an isolated system of one neutral zirconium atom and one neutral bismuth atom (lowest unrestricted SCF solution located) was studied in scalar-relativistic PBE0 (remark: unlike r2SCAN's), where its net unpaired electron count at an internuclear distance of 2 Å equals 1.
an isolated system of one neutral carbon atom and one neutral copper atom (lowest unrestricted SCF solution located) was studied in scalar-relativistic LDA (remark: unlike r2SCAN's), where its net unpaired electron count at an internuclear distance of 1.4 Å equals 1 and its net unpaired electron count at an internuclear distance of 1.5 Å equals 1.
an isolated system of one neutral oxygen atom and one neutral tantalum atom (lowest unrestricted SCF solution located) was studied in scalar-relativistic LDA (remark: unlike r2SCAN's), where its net unpaired electron count at an internuclear distance of 0.8 Å equals 3.
a pair of neutral Fe atoms in vacuum (lowest unrestricted SCF solution located) was studied in scalar-relativistic CCSD(T) (remark: unlike r2SCAN's), where its net unpaired electron count at an internuclear distance of 0.35 Å equals 0.00, its net unpaired electron count at an internuclear distance of 1.2 Å equals 2 and its net unpaired electron count at an internuclear distance of 1.3 Å equals 0.00.
Within scalar-relativistic r²SCAN, an isolated system of one neutral gallium atom and one neutral rhodium atom (lowest unrestricted SCF solution located) is found to have a net unpaired electron count at an internuclear distance of 1.4 Å of 0.00, a net unpaired electron count at an internuclear distance of 1.5 Å of 0.00, a net unpaired electron count at an internuclear distance of 1.6 Å of 0.00, a net unpaired electron count at an internuclear distance of 1.8 Å of 0.00 and a net unpaired electron count at an internuclear distance of 2 Å of 0.00.
Within scalar-relativistic r²SCAN, a pair of neutral Ta atoms in vacuum (lowest unrestricted SCF solution located) is found to have a net unpaired electron count at an internuclear distance of 0.4 Å of 2, a net unpaired electron count at an internuclear distance of 0.45 Å of 2, a net unpaired electron count at an internuclear distance of 0.6 Å of 0.00, a net unpaired electron count at an internuclear distance of 0.7 Å of 0.00, a net unpaired electron count at an internuclear distance of 0.8 Å of 0.00 and a net unpaired electron count at an internuclear distance of 0.9 Å of 0.00.
an isolated system of one neutral argon atom and one neutral osmium atom (lowest unrestricted SCF solution located) was studied in scalar-relativistic r²SCAN, where its net unpaired electron count at an internuclear distance of 2.2 Å equals 4, its net unpaired electron count at an internuclear distance of 2.4 Å equals 4, its net unpaired electron count at an internuclear distance of 2.6 Å equals 4, its net unpaired electron count at an internuclear distance of 2.8 Å equals 4, its net unpaired electron count at an internuclear distance of 3 Å equals 4 and its net unpaired electron count at an internuclear distance of 3.25 Å equals 4.
an isolated system of one neutral cobalt atom and one neutral krypton atom (lowest unrestricted SCF solution located) was studied in scalar-relativistic r²SCAN, where its net unpaired electron count at an internuclear distance of 0.6 Å equals 1, its net unpaired electron count at an internuclear distance of 0.7 Å equals 1, its net unpaired electron count at an internuclear distance of 0.8 Å equals 1, its net unpaired electron count at an internuclear distance of 0.9 Å equals 1, its net unpaired electron count at an internuclear distance of 1 Å equals 1 and its net unpaired electron count at an internuclear distance of 1.1 Å equals 1.
an isolated system of one neutral chlorine atom and one neutral vanadium atom (lowest unrestricted SCF solution located) was studied in scalar-relativistic r²SCAN, where its net unpaired electron count at an internuclear distance of 0.2 Å equals 2, its net unpaired electron count at an internuclear distance of 0.25 Å equals 0.00, its net unpaired electron count at an internuclear distance of 0.3 Å equals 0.00, its net unpaired electron count at an internuclear distance of 0.35 Å equals 0.00, its net unpaired electron count at an internuclear distance of 0.4 Å equals 2 and its net unpaired electron count at an internuclear distance of 0.45 Å equals 2.
an isolated pair of neutral P and Kr atoms (lowest electronic state found, spin-unrestricted) was studied in scalar-relativistic Hartree-Fock (remark: unlike r2SCAN's), where its net unpaired electron count at an internuclear distance of 0.6 Å equals 5.
Within scalar-relativistic CCSD(T), an isolated pair of neutral Br and Re atoms (lowest electronic state found, spin-unrestricted) (remark: unlike r2SCAN's) is found to have a net unpaired electron count at an internuclear distance of 1.5 Å of 0.00.
an isolated system of one neutral arsenic atom and one neutral strontium atom (lowest unrestricted SCF solution located) was studied in scalar-relativistic r²SCAN, where its net unpaired electron count at an internuclear distance of 2.4 Å equals 1.